Calculated properties

[r2SCAN meta-GGA] amorphous Ga-Zn oxide (Ga:Zn = 2:1), Zn atom (bonded to 4 O; 3.76 Å from the defect) at an O vacancy holding one H (charge +1; as H on metal; the missing O was bonded to 2 Ga and 1 Zn; nearest metals Ga at 1.9 Å, Zn at 2.0 Å, Ga at 2.5 Å, Ga at 2.5 Å and Zn at 3.5 Å) (remark: not checked against measurements; a learned potential made the glass; includes a lasting rearrangement of the glass; without the cell's charged background, about 0.2 eV higher per unit of positive charge; with the core hole its sign may differ): Zn 1s BE shift (initial state only) vs. mean Zn BE of the defect-free film = -0.17 eV, initial-state Zn 1s core-level shift (CLS) from the same atom's binding energy in the pristine structure = -0.01 eV
[RPBE on rescaled rev-vdW-DF2 geometries] Si-terminated PtSi(011) with subsurface interstitial H, axes b < a < c, H adlayer of 10.1 atoms/nm² (8 per cell), minimum-energy site ≤ 2.37 Å deep for the most weakly bound atom, with the rest left on the surface (remark: the same calculation in rev-vdW-DF2 missed its lab check on pure metals; reference state: metastable, as a structure with two adatoms bonded lies lower): E − E(H on surface) = 1.04 eV
[r²SCAN+rVV10] TiN(111), with a full layer of O in the places of the next N, band of the symmetric Ti-O stretch of O bonded to three Ti (the lower in wavenumber of 2 such; 11 modes per cell), 0.9 nm² cell (remark: not checked against measurements; an idealized termination): infrared intensity I⊥ (per cell, field perpendicular to the surface plane) = 0.0 km/mol
[r²SCAN on HSE06 geometries] rutile tin dioxide in #136, Cr_Sn, charge +2, spin 1, about C2v symmetry, nucleus: Sn with 6 O at 2.05 to 2.16 Å, 3.73 Å from the atom with the most spin, mean of 4 alike (remark: the isotropic part lacks core polarization): a_iso(¹¹⁹Sn) = -28.9 MHz, A_dip(¹¹⁹Sn) (A∥ = A_iso + 2A_dip) = -1.48 MHz
[rev-vdW-DF2] solid Bi(C15H39N4Si3) (C15H39N4Si3 has SMILES C[Si](C)(C)[N-]CCN(CC[N-][Si](C)(C)C)CC[N-][Si](C)(C)C), molecular solid, space group: R-3, formula units per primitive cell: 2 (remark: this method missed its lab check on differences between like compounds; melting and decomposition are ignored; this method overstates metal-organics' vapor pressures, on average over tenfold; this functional's sublimation energies depend on the pseudopotentials): log10 VP (Pa, 25 °C) = -4.9, log10 VP (Pa, 100 °C) = -0.1, log10 VP (Pa, 150 °C) = 2.1, log10 VP (Pa, 200 °C) = 3.9, T_sub(P_vap = 1 Torr) = 423 K
[PBEsol + SOC + Landauer transport] P solutes at the coherent Σ3 (112) twin, tilt axis [1-10], in bcc W, substituted for W, areal solute concentration 2.71 atoms/nm² (remark: the same calculation in r2SCAN missed its lab check on pure metals' clean boundaries; may not be converged): excess specific resistance relative to the clean boundary = 0.41 fΩ m², Sharvin-corrected specific resistance = 1.59 fΩ m², 1 − T̄ (T̄ = mean electron transmission probability) = 55.5 %, areal Landauer conductance = 0.3480 ×10¹⁵ S/m²
[rev-vdW-DF2] bare Ru(0001), band of the C-C stretch of CH bonded to two C and Ru (mixed with the bend of CH bonded to two C and Ru; the 2nd highest in wavenumber of 4 such; one mode per cell) at the reacting site after the step C5H5* → C5H4* + H* (earlier: Cp is adsorbed alone), 1.0 nm² cell (remark: such values missed their lab check in r2SCAN+rVV10; the product may have lower forms): wave number (harmonic) = 1065 1/cm
[r2SCAN meta-GGA] Cu (copper) in #225, substrate-free layer, 1.14 nm thick, parallel to the (110) plane, 9 atomic layers thick, top surface covered by an ordered hydrogen overlayer at 5.5 atoms nm⁻², T = 300 K, current ∥ [001] (remark: not checked against measurements): Sharvin conductance per width GSh/W at a Fermi-level offset of -0.2 eV = 9.95 G₀/nm, Sharvin conductance per width GSh/W at a Fermi-level offset of -0.1 eV = 11.1 G₀/nm, Sharvin conductance per width GSh/W at a Fermi-level offset of +0.1 eV = 11.0 G₀/nm, Sharvin conductance per width GSh/W at a Fermi-level offset of +0.2 eV = 11.5 G₀/nm
[PBE0-D3(BJ)//ωB97X-D3(BJ)] gas-phase dissociative ionization e⁻ + Y(OH)(OEt)2 → Y(OEt)2⁺ + OH + 2 e⁻ (remark: not checked against measurements): Eth (thermochemical, 0 K) = 10.43 eV
[r²SCAN molecular dynamics] substrate-free single-layer h-BN, one impact of a neutral 35 eV Ar atom, normal incidence, on a line 0.71 Å from B and 0.73 Å from N, both at the top, slab at 0 K, depth measured down from the highest host atom, negative above it (remark: one trajectory, not a mean): distance from the projectile to the nearest atom at 64.5 fs = 2.85 Å, distance from the projectile to the nearest atom at 105 fs = 2.99 Å, distance from the projectile to the nearest atom at 141.1 fs = 3.29 Å, distance from the projectile to the nearest atom at 176 fs = 3.31 Å, distance from the projectile to the nearest atom at 208 fs = 3.75 Å
[PBEsol on r²SCAN geometries] Mo2C (dimolybdenum carbide) in #60, vacancy-assisted Ti migration, on the Mo site, paired with a V_Mo, axes a < c < b, rich limits from the pure elements or spontaneous vacancy formation, competing phases ignored (remark: the same calculation in r2SCAN missed its lab check; diffusion in real samples may be far faster): Q with thermal equilibrium vacancies (Mo-rich limit) = 5.70 eV, Q with thermal equilibrium vacancies (C-rich limit) = 5.40 eV
[ωB97M-V on a saddle from the learned potential OrbMol-v2] gas-phase protolysis Ru(Me-amd)2(CO)2 + HCl → Ru(Me-amd)Cl(CO)2 + HMe-amd, HMe-amd: N,N'-dimethylacetamidine, Me-amd: N,N'-dimethylacetamidinate (remark: not checked against measurements; DFT didn't confirm this saddle): Eel(TS) − Eel(separated reactants) for singlet step 1 of 2 = -9.4 kJ mol⁻¹
[PBEsol ΔSCF on HSE06 geometries] monoclinic HfO2(001) on amorphous SiO2, Si atom (bonded to 4 O at 1.60 to 1.65 Å; 3.5 Å from the defect's centre; 4.3 Å into the amorphous SiO2 from the other interface) at interstitial H (charge +1; 6.7 Å into the amorphous SiO2 from the interface) in a stack (remark: atoms' shifts narrowly missed their lab check; one small model of the interface; the frozen core made Si's shifts 12% too large in test molecules): ΔBE(Si 2p) vs. the interior mean of defect-free amorphous SiO2 = 0.76 eV, Si 2p initial-state shift with respect to the average binding energy in the interior of the amorphous SiO2 without the defect = 0.87 eV, final-state contribution to the Si 2p core-level shift relative to the mean line inside defect-free amorphous SiO2 = -0.11 eV
[HSE06 on r²SCAN geometries] a-InZnO (In:Zn = 1:2), In atom (bonded to 5 O; to 6 O without the defect; 2.32 Å from the defect) at an O vacancy (charge +2; the missing O was bonded to 1 In and 3 Zn; nearest metals Zn at 1.9 Å, Zn at 2.3 Å, In at 2.3 Å, Zn at 2.6 Å and Zn at 2.9 Å) (remark: such values missed their lab check, which had only other elements; a learned potential made the glass): indium-115 quadrupolar coupling C_Q = -156 MHz
[r2SCAN meta-GGA] a-InGaZnO (In:Ga:Zn = 3:1:1), O atom (bonded to 2 In and 1 Ga; 3.32 Å from the defect) at an O vacancy (charge 0; the missing O was bonded to 3 In and 1 Zn; nearest metals In at 2.0 Å, In at 2.1 Å, Zn at 2.5 Å, In at 2.7 Å and Zn at 2.9 Å) (remark: not checked against measurements; a learned potential made the glass; it may ionize in a larger cell; with the core hole its sign may differ): O 1s BE shift (initial state only) vs. mean O BE of the defect-free film = -0.09 eV, initial-state O 1s core-level shift (CLS) from the same atom's binding energy in the pristine structure = -0.06 eV
[PBEsol at r²SCAN's lattice] zinc-blende gallium arsenide in #216, Sn_Ga-Be_Ga complex, charge 0, Cs symmetry, local vibrational mode: the 3rd highest of 3: harmonic mode frequency ω (64-site supercell, Brillouin zone sampled at one point) = 452 1/cm